| Crystal | Space group | Method | Result |
|---|---|---|---|
| Ru-Rh-Co compound Ru2Rh2Co | Immm, No. 71 | HSE06 | density of states within about 0.2 eV of the Fermi energy 0.679 states/eV per atom; spin polarization ratio near the Fermi energy 16.74 %; largest on-site spin moment 2.203 Bohr magnetons |
| Ti-Mo-Ni-Al compound TiMoNiAl | F-43m, No. 216 | r2SCAN | density of states within about 0.2 eV of the Fermi energy 1.197 states/eV per atom; average band velocity magnitude at EF 2.261 10⁵ m/s; Drude plasma energy ħω_p averaged over directions 4.175 eV; orientationally averaged ρλ figure of merit 7.601 10⁻¹⁶ Ω m² |